Computed values

MACE-MPA-0 (machine-learned potential) predicts that Sr2PNbTe6 (P-3m1) has a cell volume per atom of 32.1 Å3/atom.
DFT (PBEsol) predicts that HfSi2O6 (C222) (under 2 GPa pressure) has a cell volume per atom of 16.6 Å3/atom.
PET-OMat-S (machine-learned potential) predicts that intermetallic HfVMo2 (P2/m) has a cell volume per atom of 16.5 Å3/atom.
DFT (PBE) predicts that TbCr9Cd2 (P4/mbm) has a cell volume per atom of 15.0 Å3/atom.